DFT results

Task: estimate the DFT-r2SCAN result for TiGe₃O₈ in No. 10.
Answer: calculated band-gap energy 1.86 eV

Q: What does DFT-PBEsol give for Rb₂LiIrBr₆ in No. 164?
A: The modulus of rigidity (Hill average) is 4.67 GPa, the isotropic Young's modulus in the Voigt–Reuss–Hill (VRH) scheme is 12.34 GPa, the elastic constant C11 is 27.08 GPa, the elastic constant C12 is 8.63 GPa and the elastic constant C13 is 3.32 GPa.

Q: What does PET-MAD-S 1.6+D3(BJ) (machine-learned potential) give for BSeF in No. 38 (on the lattice of BSF) (remark: without LO-TO splitting)?
A: The highest optical phonon frequency at Γ is 1370 cm-1.

Q: What does DFT-PBEsol give for BaCo2F6 in P-31m (+2.4% uniaxial strain along [11-20], other dimensions held)?
A: The wavenumber of the lowest-lying optical phonon at the Brillouin zone centre (negative if imaginary) is 79.54 cm-1.

Task: estimate the DFT-PBEsol result for La2NiRhGe6 in Amm2.
Answer: E_f -0.76 eV atom⁻¹

Q: What does PET-OMat-S (machine-learned potential) give for TaNi in No. 129?
A: The compression modulus is 204 GPa.

Task: estimate the HSEsol result for K2BaMgP2 in P-4m2.
Answer: calculated band-gap energy 1.07 eV

Q: What does DFT-r2SCAN give for InAlTe₃ in No. 155?
A: The E_f is -0.38 eV atom⁻¹.

Task: estimate the DD-r2SCANH result for vacancy-ordered double perovskite rubidium hexachlorohafnate.
Answer: calculated direct gap E_g,dir 7.432 eV

Q: What does optB86b-vdW give for SnPtS₂Se₂ in No. 187 (remark: without LO-TO splitting)?
A: The highest optical phonon frequency at Γ is 291 cm-1.

Task: estimate the DFT-r2SCAN result for CaSc2HfO6 in R-3.
Answer: low-frequency dielectric constant 14.7

Task: estimate the GFN1-xTB (tight binding) result for Ge3Si7 in R3m (-0.75% biaxial strain in the (0001) plane).
Answer: total energy per atom referenced to zero strain 1.369 meV atom⁻¹ and mean in-plane stress (negative in compression) -1.303 GPa

Q: What does DFT-PBEsol give for KAlBiH in No. 156?
A: The volume is 25.9 A^3/atom.

Q: What does HISS give for SrCd₄Se₂S₃ in No. 71?
A: The calculated band-gap energy is 1.58 eV.

Task: estimate the PET-OMat-S+D3(BJ) (machine-learned potential) result for In2B3N5 in I-4m2 (remark: without LO-TO splitting).
Answer: highest optical phonon frequency at Γ 1035 cm-1

Task: estimate the DFT-HSE06 result for VFeF₆ in No. 148.
Answer: calculated band-gap energy 2.48 eV

Q: What does PET-OMat-S (machine-learned potential) give for MnFe2Al3 in P4/mmm?
A: The modulus of rigidity (Hill average) is 81.37 GPa, the isotropic Young's modulus in the Voigt–Reuss–Hill (VRH) scheme is 207.8 GPa, the elastic constant C11 is 224.2 GPa, the elastic constant C12 is 111.7 GPa, the elastic constant C13 is 133.9 GPa and the elastic constant C33 is 190.4 GPa.

Task: estimate the PBE0 result for K₂SnCl₂I₄ in No. 12.
Answer: calculated band-gap energy 2.43 eV

Task: estimate the DFT-HSE06 result for Ti₄IrZn₃ in No. 123.
Answer: E_f -0.37 eV atom⁻¹

Task: estimate the DFT-PBEsol result for TbMn₂B₂ in No. 139 (remark: not the ground state).
Answer: calculated density 8.631 g cm⁻³, nearest-neighbor distance averaged over all atoms 2.242 Å, cell length a 3.442 Å, unit-cell parameter c 9.430 Å and average distance from the Mn site to its 4 nearest neighbors 2.155 Å

Task: estimate the DFT-HSE06 result for Hf₃Mn₂In in No. 65 (on the lattice of Hf3Ti2In).
Answer: magnetization M 1.03 Bohr magnetons per atom

Q: What does DFT-HSE06 give for Ti₄AlC₂Se in No. 187?
A: The electronic density of states near the Fermi level (within about 0.2 eV) is 0.174 states/eV per atom.

Task: estimate the MS-B86bl result for ZrMn₂ in No. 139.
Answer: volume 14.2 A^3/atom

Q: What does DFT-PBEsol give for Co₉CuPd₂ in No. 71?
A: The magnetization M is 1.33 Bohr magnetons per atom.